Computed values

| compound | system | functional | strongest attractive force pulling the oxygen atom back towards the surface [eV/Å] | upward displacement of the O atom at maximum force [Å] | polar ejection angle θ as the O clears the surface [degrees] | in-plane E<sub>k</sub> of the O recoil as it escapes the surface [eV] | slab KE as O clears the surface [eV] | largest substrate-atom displacement u<sub>max</sub> at the instant the emitted O gets clear [Å] |
|---|---|---|---|---|---|---|---|---|
| Si0.5Ge0.5(100)-(2×1), with one H on each dimer atom, then modified (added O: 6.5 per nm²) | recoil ejection of O from the surface, kick along the outward normal to the O atom, which has 1 O-Ge and 1 O-Si bonds to the surface and lies 1.23 Å below the highest atom, 1.22 nm² cell at 0 K, one trajectory after a recoil of 11.4 eV | r2SCAN molecular dynamics | 5.83 | 1.16 | 62 | 0.61 | 1.87 | 1.33 |